[r2SCAN+rVV10] freestanding (0001)-oriented α-Al2O3 (corundum structure, R-3c) film 8 cation layers thick, indexed in a 4.8 × 4.8 × 13.0 Å basis, double-sided replacement of oxygen with NH, 1 per side per 20 Å² cell (remark: not checked against measurements): tensile (+) or compressive (−) surface stress along the cell's 4.75 Å axis = -8.32 N/m, τ⊥ (surface stress normal to the 4.75 Å cell edge, tension positive) = -8.18 N/m, shear surface stress abs(f12) (axis 1 along the 4.75 Å lattice vector) = 0.29 N/m